* gas-phase dissociative ionization e⁻ + BMe2(hfac) → BMe2 + hfac⁺ (rearranged) + 2 e⁻, hfac: hexafluoroacetylacetonato: r2SCAN-D4//ωB97X-D3(BJ) (remark: not checked against measurements) thermochemical threshold energy at 0 K 15.48 eV
* gas-phase dissociative ionization e⁻ + SbMe2(OiPr) → SbMe(OiPr) + CH3⁺ + 2 e⁻: r2SCAN-D4//ωB97X-D3(BJ) (remark: not checked against measurements) thermochemical threshold energy at 0 K 12.44 eV